DFT results

When hyperkagome Na$_4$Ir$_3$O$_8$ is calculated with r2SCAN meta-GGA, the calculated VBM–CBM gap is 0.2 eV.
When Bi1 C2 Cu1 O6 in Pna2$_1$, No. 33 is calculated with r²SCAN+rVV10, the calculated VBM–CBM gap is 2.0 eV.